Computed values

crystal & case & method & shortest C-Mo distance (adsorbate C, surface Mo) [Å] & longest intra-adsorbate C-C bond length [Å] & longest Mo-C bond length in the adsorbate [Å] \\
\hline
Mo(PhEt)2 adsorbed on Mo(110) precovered with 4.6 NH per nm² & 1.75 nm² cell, PhEt: ethylbenzene & rev-vdW-DF2 & 2.26 & 1.53 & 2.45 \\